The recoil ejection of Si from the surface of bare silicon (100) with p(2×2) dimer buckling (kick along the outward normal to the Si atom, which has 4 Si-Si bonds to the surface and lies 1.46 Å below the highest atom, 1.18 nm² cell at 0 K) was studied in HSE06 on r2SCAN geometries (remark: the same calculation in r2SCAN missed its lab check on differences between elements' cohesive energies), where its ΔE for removal of neutral Si to infinity (all atoms frozen) equals 8.23 eV.